DFT results

Formula; Space group; Case; Method; Remark; Result
amorphous mixed oxide of indium, gallium and zinc in the atomic proportions 4:1:1; -; "In atom (bonded to 5 O; 2.81 Å from the defect) at an O vacancy holding one H (charge +1; as H on metal; the missing O was bonded to 2 In, 1 Ga and 1 Zn; nearest metals Ga at 2.0 Å, Zn at 2.2 Å, In at 2.4 Å, In at 2.6 Å and In at 2.8 Å)"; HSE06 on r²SCAN geometries; "such values missed their lab check, which had only other elements; a learned potential made the glass"; quadrupole coupling constant C_Q of ¹¹⁵In 348 MHz
PO adsorbed on the Rh(111) surface; -; -; r²SCAN+rVV10//rev-vdW-DF2; "the same calculation in rev-vdW-DF2 missed its lab check; the slab's lower magnetic state isn't used"; formation energy relative to H2O(g), PH3(g) and H2(g) -2.43 eV
otherwise chlorine-terminated Si(001)-2×1 surface; -; reaction SiHCl3(g) → SiCl3* + H* (dissociative adsorption) at the two atoms of one dimer (bare Si and bare Si), periodic cell with a 2.36 nm² cross section; r²SCAN+rVV10; so low a frequency is only rough; lower limit of the transition-state imaginary vibrational frequency 119 cm-1
initially bare anatase TiO2(101), after adsorbing 0.9 HBr per nm²; -; reaction HBr(g) → HBr(surface, split or whole), 1.16 nm² cell; rev-vdW-DF2//r²SCAN+rVV10; not checked against measurements; mean ΔE_rxn from zero up to this coverage -0.94 eV
Mo(110) at a terrace loading of 8.0 O/nm²; -; etch step *MoO + *O → MoO2(g) (the Mo is an adatom, and takes O from the terrace), lateral cell area of 1.12 nm²; transition-state theory on rev-vdW-DF2//r²SCAN+rVV10; "not checked against measurements; the products lie above the transition state"; "common logarithm of k in s⁻¹ from the starting state of the path, 25 °C 4.4; common logarithm of k in s⁻¹ from the starting state of the path, 250 °C 8.2; common logarithm of k in s⁻¹ from the starting state of the path, 600 °C 10.3"
orthorhombic La2Ni2In; Pbam, orthorhombic; DFT-r2SCAN optimised structure, c0 < a0 < b0; HSE06; -; ballistic-limit conductance per cross-sectional area, current crossing the (111) plane 0.388 ×10¹⁵ S/m²
cubic boron monoarsenide; F-43m, cubic; chromium on the boron site (CrB), charge-neutral, N↑ − N↓ = 3; r2SCAN; rough, as an atom is too loosely held to be harmonic; "on-site IFC of Cr (softest axis) 14.4 eV/Å²; intermediate principal on-site spring constant k_mid of chromium 14.4 eV/Å²; on-site IFC of Cr (stiffest axis) 21.1 eV/Å²"
bixbyite In2O3; Ia-3; Ga on In's site next to a vacancy of O, charge +2, on the In site with 6 O at 2.13 to 2.23 Å, atom: In with 5 O at 2.10 to 2.16 Å, 2.4 Å from the defect; HSE06 ΔSCF on r²SCAN geometries; such values missed their lab check, which had only other elements; "indium 3d core-electron binding energy minus its value at the same site in the defect-free lattice 1.17 eV; ΔEB(In 3d) relative to the perfect-crystal In site average 1.12 eV"
Si40C44H60 model of a-SiC:H at 42 at% H; -; reaction Si-Si + H2O → Si-OH + H-Si of one molecule with one Si-Si bond, at one 2.4 Å bond picked for a low transition state, with the attacked Si bonded to 3 C and 1 Si, and the leaving Si to 3 C and 1 Si at angles of 96°, 101° and 118° to the bond, at the transition state; r²SCAN+rVV10; "the glass is a bond-switching model; other bonds change too"; "imaginary frequency (rest of the glass fixed) 1179 cm-1; distance between the attacked and leaving Si atoms 2.73 Å; r(Si_attacked–O_molecule) 2.04 Å; O–H distance (O from the molecule, H the transferred atom) 1.30 Å; interatomic distance between the departing Si and the migrating H 1.77 Å"
gaseous Hf(NH2)2(NMe2)2; -; name: diamidobis(dimethylamido)hafnium; ωB97M-V//ωB97X-D3(BJ); -; cation relaxation energy (E_relaxed − E_neutral geometry) -0.74 eV
substitutional F on the O site in amorphous In-Ga-O (In:Ga = 2:1); -; O site with original O–In bond lengths of 2.16, 2.17, 2.25 and 2.30 Å, EF at the CBM, referenced to ½F2 and ½O2; r2SCAN; "a learned potential made the glass; not checked against measurements; one site in one model; may include the glass's own relaxation; includes a lasting rearrangement of the glass"; energy of formation for charge state -1 1.70 eV
free-standing monolayer phosphorene with an Fe adatom; -; -; rev-vdW-DF2; "the same atoms are lower as another defect; such values missed their lab check"; "(+1/0) donor level above the valence band -0.35 eV; (+1/0) donor level below the conduction band 1.13 eV; absolute (+1/0) transition level (vacuum level = 0) -5.50 eV"